β-Ga$_{2}$O$_{3}$ (space group C2/m), Ir incorporated on the Ga sublattice (IrGa), charge-neutral defects at octahedral gallium sites, mean over crystal directions by HSE06 (partly with r²SCAN force constants) + T-matrix and Boltzmann transport (remark: the same calculation in r2SCAN missed its lab check) => threshold defect concentration (lowering the lattice thermal conductivity at 300 K by 10%) 1.2e+20 cm⁻³
cubic BP, Cl interstitial defect (Cl$_\text{i}$), charge state +1, free-carrier scattering neglected by PBEsol (partly with r²SCAN force constants) + T-matrix and Boltzmann transport (remark: the same calculation in r2SCAN missed its lab check on dopants that give free carriers; from a small supercell, whose images affect the defect strongly) => threshold defect concentration (lowering the lattice thermal conductivity at 300 K by 10%) 3.2e+18 cm⁻³, threshold defect concentration (lowering the lattice thermal conductivity at 300 K by 50%) 5.1e+19 cm⁻³
bixbyite In$_{2}$O$_{3}$, Li incorporated on the In sublattice (LiIn), In site (C2), charge +1, total moment 1 μB, without free-carrier scattering by PBEsol (partly with r²SCAN force constants) + T-matrix and Boltzmann transport (remark: the same calculation in r2SCAN missed its lab check on dopants that give free carriers; the defect's scattering is probably a little low; leaves out scattering by the defect's spin or reorientation) => threshold defect concentration (lowering the lattice thermal conductivity at 300 K by 10%) 2.1e+19 cm⁻³, threshold defect concentration (lowering the lattice thermal conductivity at 300 K by 50%) 3.4e+20 cm⁻³
wurtzite InN (space group P6$_{3}$mc), Y incorporated on the In sublattice (YIn), uncharged defects, mean over crystal directions by HSE06 (partly with r²SCAN force constants) + T-matrix and Boltzmann transport (remark: the same calculation in r2SCAN missed its lab check) => threshold defect concentration (lowering the lattice thermal conductivity at 300 K by 10%) 2.4e+19 cm⁻³, threshold defect concentration (lowering the lattice thermal conductivity at 300 K by 50%) 3.7e+20 cm⁻³
zinc-blende InP (space group F$\bar{4}$3m), C interstitial defect (C$_\text{i}$), charge state +2, free-carrier scattering neglected by HSE06 (partly with r²SCAN force constants) + T-matrix and Boltzmann transport (remark: the same calculation in r2SCAN missed its lab check on dopants that give free carriers; the defect's scattering is probably a little low; from a small supercell, whose images affect the defect strongly) => threshold defect concentration (lowering the lattice thermal conductivity at 300 K by 10%) 3.5e+17 cm⁻³, threshold defect concentration (lowering the lattice thermal conductivity at 300 K by 50%) 9.9e+18 cm⁻³
C (space group Fd$\bar{3}$m), Co on a lattice site (CoC), charge state -2, 3 unpaired electrons, free-carrier scattering neglected by r²SCAN + T-matrix and Boltzmann transport (remark: this method missed its lab check on dopants that give free carriers; leaves out scattering by the defect's spin or reorientation) => threshold defect concentration (lowering the lattice thermal conductivity at 300 K by 10%) 1.4e+18 cm⁻³, threshold defect concentration (lowering the lattice thermal conductivity at 300 K by 50%) 2.1e+19 cm⁻³
beta-Si$_{3}$N$_{4}$ (space group P6$_{3}$/m), P interstitial defect (P$_\text{i}$), q = +2, S = 1/2, no electron-phonon scattering, orientational average by PBEsol (partly with r²SCAN force constants) + T-matrix and Boltzmann transport (remark: the same calculation in r2SCAN missed its lab check on dopants that give free carriers; the defect's scattering is probably a little low; leaves out scattering by the defect's spin or reorientation; this method makes the pure crystal's conductivity far too high; a defect's relative effect may be much too large) => threshold defect concentration (lowering the lattice thermal conductivity at 300 K by 10%) 8.3e+18 cm⁻³, threshold defect concentration (lowering the lattice thermal conductivity at 300 K by 50%) 1.1e+20 cm⁻³